Simulation summary

When the (11$\bar{2}$0) InAuNi$_{2}$Sb surface (P3m1, trigonal) (4.2 Å film) is calculated with PBEsol+DMFT, the largest lasting moment of a d shell in the paramagnet is 0.186 μB, the largest instantaneous moment of a d shell is 0.992 μB and the mass enhancement of the quasiparticles is 1.484.

We ran PBEsol on AsNO (Cc) and found that its mean electron mass is 0.52 electron masses.

We ran r2SCANh on Eu2H3Br (P-3m1) and found that its largest spin moment on one atom is 6.602 μB.

We ran PBEsol on the (100) face of neodymium nickel germanide NdNi2Ge2 (#139) (4.1-Å-thick slab) and found that its calculated band gap is 0.00 eV.

When undoped ZnO (phase not stated) is measured, the band gap is 3.4 eV (bulk, experimental value). When Ca substituting for Zn in rock-salt ZnO (Fm-3m) (12.5% Ca) is calculated with HSE06, the calculated widest gap near the Fermi level is 2.677 eV and the calculated gap between filled and empty levels is 2.677 eV.

We ran HSE03 on the (10-10) surface of MgRh3In2 (P-3m1) (15.5 Å film) (remark: doubtful: it includes the strain energy of another functional's geometry) and found that its surface energy is 1.90 J/m².

When ZnScAlSnN4 (Pm) is calculated with WC (remark: doubtful: it includes the strain energy of another functional's geometry), the energy of formation is -0.76 eV per atom.

We ran PBEsol+DMFT on W$_\text{Ti}$ in L12 titanium trialuminide (12.5% W) and found that its largest lasting moment of a d shell in the paramagnet is 0.175 μB and its largest instantaneous moment of a d shell is 1.657 μB.

We ran MACE-MPA-0 (machine-learned potential) on Ni$_\text{Cr}$ (site 1 of 3) in Cr$_{5}$TlSe$_{8}$ (P$\bar{1}$, triclinic) (1 in 10) and found that its substitution energy is 0.91 eV.

When a sheet of ThSe2Cl2 (C2/m) (1 layer) is calculated with PET-MAD-S 1.6+D3(BJ) (machine-learned potential), the energy of formation is -1.86 eV per atom.

We ran PBEsol on the (001) Ni$_{5}$Co$_{4}$ surface (I4/mmm, tetragonal) (3.5 Å film) and found that its density of states within about 0.2 eV of the Fermi level is 1.348 states/eV per atom, its spin polarisation near the Fermi level is -70.88 % and its largest spin moment on one atom is 1.893 μB.

We ran vdW-DF-C09 on Pd$_{6}$Ca$_{2}$Sb (C2/m, monoclinic) and found that its density of states within about 0.4 eV of the Fermi level is 0.472 states/eV per atom.

When the (11$\bar{2}$0) ZnBa surface (P6$_{3}$/mmc, hexagonal) (11.5 Å film) is calculated with HISS, the calculated band gap is 0.00 eV.

When Zn$_{3}$STe$_{2}$ (Imm2, orthorhombic) is calculated with PBEsol, the mean electron mass is 0.11 electron masses.

When Te (phase not stated) is measured, the work function is 4.95 eV (listed as electronic, not thermal, work function). When the (001) tellurium surface (Pm$\bar{3}$m, cubic) (9.5 Å film) is calculated with HSE06, the work function is 4.47 eV.

We ran r2SCAN+SOC on the (100) ordered Ti$_{2}$In$_{0.5}$Ga$_{0.5}$ surface (C2/m, monoclinic) (13.5 Å film) and found that its work function is 3.85 eV.

When the (100) Zn$_{2}$Pd$_{8}$Pt surface (C2/m, monoclinic) (6.7 Å film) is calculated with LDA (remark: doubtful: it includes the strain energy of another functional's geometry), the surface energy is 2.40 J/m².

When Sn$_\text{Al}$ (next to 5 Al, 4 Ni, 4 Ru and 1 Ti) in Al$_{2}$NiRu$_{2}$Ti (P4mm, tetragonal) (1 in 8) is calculated with r²SCAN, the substitution energy is 1.26 eV.

We ran optPBE-vdW on I$_\text{At}$ in GeBrAt (P3m1, trigonal) (1 in 9) (remark: doubtful: it includes the strain energy of another functional's geometry) and found that its substitution energy is -0.29 eV.

When the (010) ZnHgCdSe$_{3}$ surface (Cm, monoclinic) (6.3 Å film) is calculated with SCAN+rVV10, the ionization potential is 5.76 eV.

We ran r²SCAN on neutral V$_\text{Os}$ in Os$_{4}$BaSb$_{12}$ skutterudite (34-atom cell) and found that its density of states within about 0.4 eV of the Fermi level is 0.436 states/eV per atom.

We ran HSE06 on CoBaP$_{2}$O$_{7}$ (P$\bar{1}$, triclinic) (remark: doubtful: two programs disagree under PBEsol) and found that its calculated gap between filled and empty levels is 4.910 eV.

We ran mBEEF on neutral N$_\text{i}$ in carbon nitride imide (HC$_{2}$N$_{3}$) (48-atom cell) and found that its calculated gap between filled and empty levels is 1.229 eV.

When ScGeTe (P4/nmm, tetragonal) is calculated with r²SCAN, the volume is 22.3 Å³ per atom.

When a neutral Mg-on-Cu antisite (site 2 of 2) in MgCu6Al (P-6m2) (24-atom cell, from the pure elements) is calculated with HSE06 (remark: doubtful: it includes the strain energy of another functional's geometry), the defect formation energy is 0.69 eV.

We ran HSE12 on the (110) NiPt$_{3}$ surface (Pmmm, orthorhombic) (4.4 Å film) (remark: doubtful) and found that its work function is 5.36 eV.

We ran r²SCAN on the (001) surface of NiSeS (P213) (5.7 Å film) and found that its work function is 5.16 eV.

When the (11$\bar{2}$0) ordered Mg$_{0.8}$Cd$_{0.2}$Te surface (R3m, rhombohedral) (9.1 Å film) is calculated with r²SCAN, the calculated band gap is 2.75 eV.

In experiments on BaF2 (Fm-3m), a = 6.196 Å (cubic). We ran r²SCAN on cubic barium fluoride (Fm$\bar{3}$m, cubic) and found that its lattice constant a is 6.195 Å.

When Ga$_{4}$Al$_{2}$FeY$_{2}$ (I4/mmm, tetragonal) is calculated with r²SCAN, the net moment is 0.23 μB per atom.

We ran LDA on the (101) CuNi$_{5}$ surface (P4/mmm, tetragonal) (4.8 Å film) and found that its calculated band gap is 0.00 eV.

We ran HSE06 on Ge$_\text{S}$ in Ag$_{4}$TeO$_{4}$S (P2$_{1}$3, cubic) (1 in 4) and found that its calculated widest gap near the Fermi level is 1.189 eV and its calculated gap between filled and empty levels is 0.000 eV.